[DFT-HSE06] Mg6Cd2Zn4Te3Se9 in Pm: theoretical E_g^dir = 1.542 eV, median optical transition energy E_med = 6.248 eV